Within r2SCAN, tetragonal Al₈Tc₄Ca in I4/mmm, No. 139 is found to have a magnetization M of 0.00 μB per atom.

Within r2SCAN+rVV10, monoclinic Th₃PbSi₄O₁₆ in Cm, No. 8 is found to have a magnetization M of 0.00 μB per atom.

YAg2 in I4/mmm was studied in r2SCAN, where its magnetization M equals 0.00 μB per atom.

Within r2SCAN+rVV10, tetragonal AlTlF₆ in P4₂/m, No. 84 is found to have a magnetization M of 0.00 μB per atom.

trigonal BaK₂O₂ in P3̄m1, No. 164 was studied in r2SCAN+rVV10, where its magnetization M equals 0.00 μB per atom.

hexagonal AuBaSb in P6₃/mmc, No. 194 was studied in r2SCAN+rVV10, where its magnetization M equals 0.00 μB per atom.

tetragonal InIr₂P₂ in I4/mmm, No. 139 was studied in r2SCAN+rVV10, where its magnetization M equals 0.00 μB per atom.

Within r2SCAN+rVV10, tetragonal LaB₂C₂ in P4/mbm, No. 127 is found to have a magnetization M of 0.00 μB per atom.

Within r2SCAN, hexagonal In₃Ag₂PdY₃ in P6̄m2, No. 187 is found to have a magnetization M of 0.00 μB per atom.

Within r2SCAN, orthorhombic Ga₅CoTi in Cmmm, No. 65 (remark: the magnetic order is undecided) is found to have a magnetization M of 0.18 μB per atom.

monoclinic YAgK₂Br₆ in P2₁/c, No. 14 was studied in r2SCAN+rVV10, where its magnetization M equals 0.00 μB per atom.

Within r2SCAN, LaFeGe3 in I4mm is found to have a magnetization M of 0.24 μB per atom.